Simulation summary

[r²SCAN] TiNbC₂ (R-3m), neutral vacant titanium site, 28 atoms per supercell: D(E) averaged from about 0.4 eV below to about 0.4 eV above EF = 0.235 states/eV per atom
[GGA-PBEsol] ordered Hf₀.₅Ti₀.₅O₂ (C2/m), (1 0 0) face, 15.0 Å slab: EA = 4.06 eV
[PET-MAD-S 1.6+D3(BJ) (machine-learned potential)] ZrSn₂PtSe₈ (P2/m): lowest optical phonon frequency at Γ (imaginary shown as negative) = -58.79 cm^-1
[LDA] InS (P63/mmc) (remark: doubtful: it includes the strain energy of another functional's geometry): ΔEf = -0.60 eV atom⁻¹; vs observed: InS (Pnnm): formation enthalpy -138.1 kJ/mol, or -0.7157 eV/atom (298.15 K)
[MACE-MPA-0 (machine-learned potential)] MgCd2ZnO4 (P3m1), (11-20) surface, 5.1 Å film: surface energy = 0.80 J m-2
[GGA-PBEsol] Na4CaCS (P-6m2), neutral C-on-S antisite, 28-atom cell (remark: doubtful): D(E) averaged from about 0.4 eV below to about 0.4 eV above EF = 0.373 states/eV per atom
[WC] ordered Mg₀.₅Zn₀.₅O (P4/mmm), magnesium-site aluminum, substituted fraction x = 1/8: computed maximum gap around the Fermi energy = 1.475 eV, computed energy of the lowest unoccupied state relative to the highest occupied state = 0.000 eV; vs observed: Mg0.5Zn0.5O (alloy): band gap 4.5 eV (film, metastable solid solution)
[GGA-PBEsol] Na₄HgP₂ (R-3m), phosphorus-site silicon, substituted fraction x = 1/8 (remark: doubtful: the moment doesn't fit the electron count, so bands are partly filled on this k-mesh): net spin magnetic moment per cell = 0.778 μB, maximum local spin moment = 0.133 μB
[HSE03] Ti₃MnO₈ (P6₃mc), neutral vacant oxygen site (site 2 of 4), 24 atoms per supercell: computed maximum gap around the Fermi energy = 1.655 eV, computed energy of the lowest unoccupied state relative to the highest occupied state = 0.655 eV, net spin magnetic moment per cell = 8 μB, maximum local spin moment = 3.675 μB
[GGA-PBEsol] 1T-titanium diselenide, freestanding sheet, 2-layer: work function = 5.46 eV
[r²SCAN] Sb2SSeTe (P21/m) (remark: doubtful: it includes the strain energy of another functional's geometry): ΔEf = -0.20 eV atom⁻¹
[revPBE+D3(BJ)] BiSb3Se2Te4 (Cm) (remark: doubtful: it includes the strain energy of another functional's geometry): ΔEf = -0.21 eV atom⁻¹
[GGA-PBEsol] Cd2SSe (R3m): unit cell dimension a = 4.201 Å, c-axis length = 20.62 Å, theoretical density = 5.310 g/cm³, mean nearest-neighbor separation = 2.546 Å, minimum distance between any two atoms = 2.517 Å
[LDA] ordered MoS₁.₅Te₀.₅ (P3m1): computed energy of the lowest unoccupied state relative to the highest occupied state = 0.191 eV
[GGA-PBE] PtCu (P-6m2): unit cell dimension a = 2.731 Å, c-axis length = 4.336 Å, theoretical density = 15.33 g/cm³, mean nearest-neighbor separation = 2.681 Å, minimum distance between any two atoms = 2.681 Å; vs observed: PtCu (hongshiite, R-3m): density 15.75 g/cm³
[RPBE] CoCu (P-3m1), (10-10) face, 8.7 Å slab (remark: doubtful: it includes the strain energy of another functional's geometry): surface energy = 1.89 J m-2